formula	space group	case	functional	remark	result
In3Se4	R-3m	Ir substituting for In (6-fold site), 1 in 12	rev-vdW-DF2	doubtful: it includes the strain energy of another functional's geometry	substitution energy 1.26 eV
rhombohedral AlCuF6	R-3, No. 148	neutral missing Cu atom, 32-atom cell	r2SCAN meta-GGA	-	reflectance at 589 nm 11.87 %; real refractive index (589 nm) 1.822; imaginary part of the refractive index at 589 nm 0.553; real refractive index (193 nm) 1.088; imaginary part of the refractive index at 193 nm 0.039
orthorhombic AlMg14Zr	Amm2, No. 38	Pb on the Mg site (site 5 of 7), 1 in 28	HISS	-	N(E) within ~0.4 eV of EF 0.388 states/eV per atom
monoclinic NiSi6W9	C2, No. 5	neutral missing Si atom (next to 2 Si and 8 W), 32-atom cell	DFT (PBEsol)	-	N(E) within ~0.4 eV of EF 0.493 states/eV per atom